Calculated properties

When Zn₃S₂Se (space group I4̄m2) (-0.5% biaxial strain in the (001) plane) is calculated with r2SCAN, the perpendicular strain ε⊥ along the (001) normal is 0.581 %.
When Sn₂GeC (space group P4̄m2) (-2% biaxial strain in the (001) plane) is calculated with r2SCAN, the perpendicular strain ε⊥ along the (001) normal is 1.764 %.